Calculated properties

| crystal | symmetry | system | method | remark | result |
|---|---|---|---|---|---|
| Ag9Cu | P4/m | (110) surface, 4.5 Å film | HSE06 | doubtful: the k-mesh, or the interpolation on it, may be too coarse | work function 4.0 eV |
| Zn4Mg6Ba | P-6m2 | neutral Va_Mg defect (11-fold site), cell size N_atoms = 33 | HISS | - | density of states within about 0.4 eV of the Fermi level 0.366 states/eV per atom |